DFT results

1. Cs2GeSe4 [C2/m, #12]: r²SCAN+rVV10 highest phonon frequency ω_max 342 cm-1, maximum ωLO(Γ) 342 cm-1, DOS-weighted average phonon frequency ωav 116 cm-1, Debye temperature from the first moment of the phonon density of states 223 K, largest gap in the vibrational density of states (VDOS) 49 cm-1, vibrational zero-point energy 21.6 meV per atom
2. potassium lutetium double phosphate [P21/m, #11]: r²SCAN static k value 8.0
3. AgZr2 [I4/mmm, #139]: r²SCAN λep 0.35, relative contribution of the three lowest phonon branches to λ 53 %, superconducting Tc 0.00 K, anisotropic superconducting transition temperature 0.00 K, renormalized Sommerfeld coefficient γ0(1 + λep) 5.0 mJ/(K² mol of formula units), N(EF) for both spins 0.52 per eV per atom
4. silica [I-42d, #122]: r²SCAN root-mean-square displacement of Si along one axis at 0 K 0.043 Å, root-mean-square displacement of O along one axis at 0 K 0.061 Å
5. Au2CaF8 [I422, #97], at T = 600 K: r²SCAN median phonon mean free path for heat conduction 8.8 nm, median group velocity of heat-carrying phonons 1.7 km s⁻¹, median heat-carrier lifetime 4.8 ps
6. Ge2P2S6 [Pc, #7]: r²SCAN and r²SCAN+rVV10 highest longitudinal-optic (LO) polar mode frequency 618 cm-1
7. Cr2SrBaO8 [R-3, #148]: r²SCAN electronic part of the relative permittivity (εel) 3.29, vibrational part of the static dielectric constant 6.61, index of refraction 1.81, birefringence Δn 0.069, reflectance in the transparent region below the gap 0.084, clamped-ion polarisability 19.0 Å³ per formula unit
8. ErNaCl4 [P2/c, #13]: r²SCAN and r²SCAN+rVV10 highest longitudinal-optic (LO) polar mode frequency 315 cm-1